When Y2SnC (P6_3/mmc) (uniaxial [11-20] strain of -3.6%, laterally clamped) is calculated with DFT-r2SCAN, the mean distance to the nearest neighbour is 2.661 Å, the shortest distance from Sn to its first shell of neighbours is 3.302 Å and the longest distance from Sn to its first shell of neighbours is 3.606 Å.

We ran DFT-r2SCAN on InGa5AsSb5 (P3m1) (in the InAl5AsSb5 lattice) and found that its mean distance to the nearest neighbour is 2.636 Å and its mean distance from the Ga site to its 4 nearest neighbours is 2.662 Å.